First-principles data

orthorhombic TiW in Cmmm, under biaxial strain of -2% in the (001) plane
functional: r²SCAN+rVV10
density of states N(E) averaged over approximately EF ± 0.2 eV: 1.301 states/eV per atom
average electron speed at the Fermi level: 4.281 10⁵ m/s